Computed values

Crystal & Space group & System & Theory & Remark & Result \\
\hline
zinc-blende SiGe & F-43m & P on Ge's site next to interstitial H, an ordered alloy, charge 0, C3v symmetry, atom: the defect's H, with 1 Si as neighbours & DFT (r2SCAN) & - & largest wavenumber from the one-atom partial Hessian (rest of the lattice frozen) 1831 cm-1; ν̃_E (intermediate-stiffness axis, all other atoms fixed) 817 cm-1; Einstein wavenumber along the softest principal axis (all other atoms fixed) 811 cm-1 \\
interstitial O in a stack of monoclinic HfO2(010) between Mo(110) electrodes with 5.6 more O per nm² & - & 6.4 Å from the electrode's outer plane at interface 1, in the monoclinic HfO2, 9.4×10¹³ per cm² & hybrid DFT (HSE06) & one site in one model; the defect moves or rebonds away from this site & equilibrium defect charge state at the electrode's Fermi level -2 e; number of electrons transferred from the defect to the electrode (Bader) -0.85; shortest bond distance from the O atom, to a neighboring Hf 2.05 Å; net atomic charge of O from Bader analysis -1.35 e \\
an isolated pair of neutral Li and Nb atoms & - & lowest electronic state found, spin-unrestricted & scalar-relativistic ωB97M-V & unlike r2SCAN's & N$_{α}$ − N$_{β}$ at R = 0.1 Å 2; N$_{α}$ − N$_{β}$ at R = 0.125 Å 2; N$_{α}$ − N$_{β}$ at R = 0.15 Å 2; N$_{α}$ − N$_{β}$ at R = 0.2 Å 2; N$_{α}$ − N$_{β}$ at R = 0.25 Å 2; N$_{α}$ − N$_{β}$ at R = 0.45 Å 0.00 \\
gas-phase reaction VBr4 + NH3 → VBr3(NH2) + HBr & - & - & PBE0-D3(BJ) & not checked against measurements & reaction enthalpy at 298 K 38.4 kJ/mol; ΔS$_{rxn}$ at 298 K and 1 bar 21 J/(mol K) \\
low-density a-InGaZnO$_{4}$ (ρ = 5.53 g/cm³) & - & Zn atom (bonded to 4 O; 3.15 Å from the defect) at an O vacancy holding one H (charge +1; as H on metal; the missing O was bonded to 1 Ga and 2 Zn; nearest metals Ga at 1.7 Å, Zn at 2.0 Å, Ga at 3.0 Å, Zn at 3.1 Å and Ga at 3.7 Å) & HSE06 on r²SCAN geometries & such values missed their lab check; a learned potential made the glass & ⁶⁷Zn quadrupolar coupling constant C_Q 34.1 MHz \\
the gas-phase reaction SiMe3Cl + H2O → SiMe3(OH) + HCl & - & - & CCSD(T)//PBE0-D3(BJ) & - & reaction enthalpy at 298 K 8.5 kJ/mol \\
bulk MnCl2 & R-3m & etch reaction MnCl2(s) + Hacac(g) → MnCl(acac)(g) + HCl(g) & ωB97M-V//r²SCAN+rVV10 & only r2SCAN+rVV10 has a lab check's verdict & overall reaction energy, normalised to the number of atoms removed 2.23 eV \\
W & Im$\bar{3}$m & migration of the $\mathrm{Cu_{W}}$–$\mathrm{V_{W}}$ pair, path: the lowest for long-range travel & DFT (r2SCAN) & - & diffusion barrier 1.94 eV \\
fluorinated m-ZrO$_{2}$($\bar{1}$11) (18.0 F/nm²) with adsorbed SiH$_{3}$(NiPr$_{2}$) & - & coverage 0.75 per nm², intact & r²SCAN+rVV10 & not checked against measurements; the surface is metastable, as it has a lower form; a bond of the surface opens & E$_{ad}$ (negative values indicate attraction to the surface) -0.88 eV \\
Cu$_{2}$O(100) with 5.6 bridging OH per 100 Å² (model for the native oxide on copper) & - & reaction O-H* + MoOF4 → O-MoF4(OH)*, 1.43 nm² cell, gas at 10 Pa & transition-state theory on HSE06-D3(BJ)//r²SCAN+rVV10 & r2SCAN+rVV10 missed its lab check on sticking probabilities; an electron probably moves on adsorption; its electronic state is in doubt; the product can fall back, so it assumes a further step that takes 1 s; with estimated vibrations & log10(net TOF / s⁻¹) at 150 °C, without competing reactions -3.6; log10(net TOF / s⁻¹) at 250 °C, without competing reactions -3.0; log10(net TOF / s⁻¹) at 350 °C, without competing reactions -4.1; log10(net TOF / s⁻¹) at 450 °C, without competing reactions -5.3 \\
dissociation step *CH$_{3}$C(CH)(O)C(CH)CH$_{2}$ → *CH$_{3}$C(O)C(CH)CH$_{2}$ + *CH on the (10$\bar{1}$1) facet of Ru & - & - & harmonic transition-state theory on rev-vdW-DF2 & this method missed its lab check on barriers & log10 k$_{f}$(200 °C) in s⁻¹ 8.4; log10 k$_{f}$(300 °C) in s⁻¹ 9.3; log10 k$_{f}$(400 °C) in s⁻¹ 9.9; log10 of the site-normalized backward rate constant in s⁻¹ at unit coverages, 300 °C -5.2 \\
the Σ17 (223)[1-10] symmetric tilt grain boundary in fcc Rh & - & - & DFT (r2SCAN) & not checked against measurements & work of separation (W$_{sep}$) 3.84 J/m² \\
gas-phase reaction GeMe3Cl → GeMe3 + Cl & - & - & a collision-limit estimate on PBE0-D3(BJ) & not checked against measurements & log10 of the upper-bound first-order rate constant (s⁻¹) in the high-pressure limit at 200 °C -30.7; log10 of the upper-bound first-order rate constant (s⁻¹) in the high-pressure limit at 300 °C -22.4; log10 of the upper-bound first-order rate constant (s⁻¹) in the high-pressure limit at 400 °C -16.6 \\
bare α-Al2O3(0001) & - & surface Al atom (bonded to 3 O, and to O of the adsorbate; 0.5 Å above the adsorbate-free surface's top heavy atom) beside reacted EtCOOH (split into C3H5O2 (on Al) and H (on O)), coverage 0.73 per nm² & r²SCAN on r²SCAN+rVV10 geometries & other products may be lower & net Bader charge of the aluminum atom in the ground state 2.49 e; net Bader charge of the core-ionized aluminum atom, core-hole charge included 2.98 e \\
the reaction Al(CH3CH(CH3)O)(N(CH3)2)2* → Al(N(CH3)2)2* + CH3CH(CH3)O* on Al-terminated Al3Ti(110) & - & - & optB88-vdW//rev-vdW-DF2 & the same calculation in rev-vdW-DF2 missed its lab check & E$_{a}$ from the adsorbed reactant 0.69 eV; E$_{a}$,app (from the gas-phase reactant) -2.38 eV \\
cyclo[CCH(O)CH$_{2}$CH$_{2}$CHCHCH$_{2}$CH$_{2}$]* + O* → cyclo[CCH(O)CH$_{2}$CH$_{2}$CCHCH$_{2}$CH$_{2}$]* + OH* on Ir(111) & - & - & r²SCAN+rVV10//rev-vdW-DF2 & not checked against measurements & ΔE$_{rxn}$ (species adsorbed separately) -0.27 eV \\
P21/c Hf$_{0.5}$Zr$_{0.5}$O$_{2}$ with 3.12% of the cations replaced by Sr, charge-balanced by O vacancies at 1.56% site concentration & - & clamped to the polar phase's (001) plane at -2% biaxial strain, in its own lowest orientation, one quasi-random Zr16Hf15SrO63 cell & DFT (r2SCAN) & not checked against measurements & smallest of the three pseudocubic lattice parameters 4.956 Å; intermediate-length cell edge in the pseudocubic setting 5.172 Å; longest edge of the pseudocubic cell 5.391 Å \\
amorphous Si3N4 with 4.3 NH2 and 4.3 NH per nm² & - & reaction N-H* + MoO2Cl2 → N-MoO2Cl* + HCl at a full inhibitor layer of HCOOH (bound by HCOOH + NH2* → CHO2* + NH3; 4.3 per nm²), less one molecule per cell,, 1.16 nm² cell & ωB97M-V//r²SCAN+rVV10 & not checked against measurements; its edge-sharing tetrahedra may be unusually reactive; one patch of a glass that a learned potential made; the slab has a lower form & transition-state level, with the zero of energy at the separated reactants 0.21 eV; activation barrier from the adsorbed state 1.46 eV; reaction energy to the adsorbed products, relative to the separated reactants -0.61 eV; ΔE, separated reactants → separated products -0.19 eV \\
bare Cu(111) surface relative to amorphous SiO$_{2}$ with 4.1 OH nm⁻² & - & initial uptake of Hf(NO3)4 after the inhibitor bis(dimethylamino)dimethylsilane (100 Pa; a full layer wherever it stays), precursor at 10 Pa & transition-state theory on r²SCAN+rVV10 (no better than guessing on published processes) & this method missed its lab check on sticking probabilities; first steps on ideal surfaces, not a film's selectivity; one patch of a glass that a learned potential made; the slab has a lower form; this approach missed its lab check on selectivity; uptake on Cu(111) may be too high; uptake on SiO2 is rough & log10 uptake rate on Cu(111) minus log10 uptake rate on SiO$_{2}$ at 150 °C 10.2; log10 uptake rate on Cu(111) minus log10 uptake rate on SiO$_{2}$ at 250 °C 8.8; log10 uptake rate on Cu(111) minus log10 uptake rate on SiO$_{2}$ at 350 °C 8.2 \\
LuB$_{2}$C & Pbam & r2SCAN structure, axes c < a < b & LAK & - & ballistic conductance per unit area across the (001) plane 0.519 ×10¹⁵ S/m²; ballistic conductance per unit area across the (100) plane 0.361 ×10¹⁵ S/m²; ballistic conductance per unit area across the (010) plane 0.302 ×10¹⁵ S/m²; ballistic conductance per unit area across the (110) plane 0.367 ×10¹⁵ S/m²; ballistic conductance per unit area across the (101) plane 0.484 ×10¹⁵ S/m²; ballistic conductance per unit area across the (011) plane 0.477 ×10¹⁵ S/m² \\
Sr$_{2}$TiO$_{4}$ in the Ruddlesden-Popper structure with 1 substitutional Ba on the Sr sublattice per 4-formula-unit cell & - & stress-free, space group P4mm & r²SCAN+rVV10 & not checked against measurements & VBM O fraction 0.95; Ti contribution to the conduction band minimum 0.95 \\
decomposition of SiHCl* into SiCl* and H* over the Mo/Si-terminated (110) facet of MoSi$_{2}$ in its tetragonal phase & - & - & harmonic transition-state theory on optB88-vdW//rev-vdW-DF2 & the same calculation in rev-vdW-DF2 missed its lab check on barriers; the path may rise further; the barrier may be far too high, as the path may not begin at the reactant's lowest pose; only an estimate, as no saddle converged & log10 k$_{f}$(200 °C) in s⁻¹ 8.3; log10 k$_{f}$(300 °C) in s⁻¹ 9.2; log10 k$_{f}$(400 °C) in s⁻¹ 9.8; log10 of the site-normalized backward rate constant in s⁻¹ at unit coverages, 300 °C 8.6 \\
layered hexagonal (held flat) Al0.67Sc0.33N with Be on 12.5% of the cation sites and compensating vacancies on 4.17% of the N sites & - & stress-free, one quasi-random Al26Sc16Be6N46 cell & DFT (r2SCAN) & not checked against measurements & a-axis lattice parameter 3.410 Å; c-axis length 4.314 Å \\
clean Si(001)-(2×1) with one top-layer Sn neighbour that is not bonded to the reaction site, at the nearest like site & - & reaction AsH3(g) → AsH2* + H* (dissociative adsorption) at the two atoms of one dimer (bare Si and bare Si), 2.36 nm² cell & transition-state theory on r²SCAN+rVV10 & this method missed its lab check on barriers; the adsorbed state is at another site & log10 of the surface reaction rate constant in s⁻¹, starting from the adsorbed state, at 400 °C 8.4; log10 of the surface reaction rate constant in s⁻¹, starting from the adsorbed state, at 600 °C 9.4; log10 of the surface reaction rate constant in s⁻¹, starting from the adsorbed state, at 800 °C 10.0; log10 of the surface reaction rate constant in s⁻¹, starting from the adsorbed state, at 1000 °C 10.4 \\